Calculated properties

PET-MAD-S 1.6 (machine-learned potential) run on orthorhombic ordered BaZr0.5Ti0.5O3 (Pmm2, orthorhombic), +1% equibiaxial strain in (001) finished: strain-induced change in total energy = 2.747 meV per atom, average in-plane normal stress (+ tensile, − compressive) = 3.132 GPa
r2SCAN meta-GGA run on rhombohedral Ta2MoCo9 (R-3m, rhombohedral), +1.6% [0001] uniaxial strain finished: mean density of states in a window of roughly ±0.4 eV centred on EF = 0.843 states/eV per atom